Calculated properties

According to dielectric-dependent range-separated hybrid r2SCAN, Ni on W's site beside an adatom of H in free-standing monolayer 2H-WSe2 has a charge state with the lowest formation energy at midgap EF of 0.00 e, an upper limit of the stable charge-state range of 1 e and a smallest stable q (signed) of -1 e.